| Formula | Space group | System | Theory | Remark | Result | experimental value |
|---|---|---|---|---|---|---|
| PbSiGe2 | P-4m2 | - | DFT-PBEsol | without LO-TO splitting | highest phonon wavenumber at q = 0 (without LO–TO splitting) 352 cm-1 | - |
| MnFeP2 | Pmn21 | +4.5% shear strain between [001] and [100] | PET-OMat-S (machine-learned potential) | - | E$_{strain}$ 9.851 meV per atom; shearing stress 6.243 GPa | - |
| tantalum vanadium nitride Ta$_2$VN$_3$ | P$\bar{6}$, #174 | - | PET-OMAD-S (machine-learned potential) | - | wavenumber of the lowest-lying optical phonon at the Brillouin zone centre (negative if imaginary) 160.8 cm-1 | - |
| SnSiO$_4$ | Cmmm, #65 | on the lattice of GeSiO4 | DFT-PBEsol | - | calculated E$_g$ 3.91 eV | - |
| GeSi$_5$ | Imm2, #44 | +1% uniaxial strain along [001] | GW (G₀W₀@PBE) | - | calculated E$_g$ 0.98 eV | - |
| NiCr2O4 | Fd-3m | -0.75% uniaxial strain along [001] | DFT-PBEsol | - | magnetic moment 0.57 μ_B/atom | unstrained NiCr2O4 (spinel, Fd-3m): saturation moment per atom 0.0471 μB |
| gallium aluminum arsenide GaAl$_2$As$_3$ | I$\bar{4}$m2, #119 | +2% biaxial strain in the (001) plane | HSE06@PBE | - | calculated minimum direct band gap 1.478 eV | - |
| magnesium tin antimonide MgSnSb$_2$ | R3m, #160 | - | DFT-r2SCAN | doubtful | D(E) averaged from about 0.2 eV below to about 0.2 eV above E$_F$ 0.104 states/eV per atom | - |
| MoPAs | Cmc2$_1$, #36 | +1.2% uniaxial strain along [100] | DFT-r2SCAN | - | first-shell P bond distance (max.) 2.498 Å; mean transverse normal strain -0.287 % | - |
| NaCrTeS4 | P2/m | - | DFT-PBE | doubtful | electron effective mass 0.39 m_e | - |
| cubic BaF2 | Fm-3m | - | DFT-PBE | - | static relative permittivity 8.8 | static permittivity 7.32 (292 K, 500 Hz to 100 GHz) |
| Mg2CdZnSe4 | Pm | +1% uniaxial strain along [100] | PET-MAD-S 1.6 (machine-learned potential) | - | wavenumber of the lowest-lying optical phonon at the Brillouin zone centre (negative if imaginary) 46.58 cm-1 | - |
| gallium phosphate (GaPO$_4$) | I$\bar{4}$, #82 | +1.2% uniaxial strain along [110] | DFT (LDA) | - | E$_{strain}$ 0.163 meV per atom; uniaxial stress (tension positive) 0.329 GPa | - |
| indium gallium arsenide In$_7$GaAs$_8$ | Pm, #6 | - | DFT-r2SCAN | doubtful: it includes the strain energy of another functional's geometry | heat of formation -0.38 eV atom⁻¹ | - |
| copper (Cu) | Fm$\bar{3}$m, #225 | - | DFT-r2SCAN | - | bulk modulus B$_0$ 160 GPa | bulk modulus 140 GPa (cold-drawn) |
| 4H-Ge | P63/mmc | +3.6% shear strain between [1-100] and [11-20] | GFN1-xTB (tight binding) | - | E$_{strain}$ 3.158 meV per atom; shearing stress 1.129 GPa | - |